Calculated properties

In5GaAlSb7 (space group R3m) by PET-MAD-S 1.6 (machine-learned potential) => bulk modulus 53 GPa
Sn2GeTeSe3 (space group P1), P1 configuration, 46% heteroatomic pairs by DFT-PBEsol => E_f -0.27 eV per atom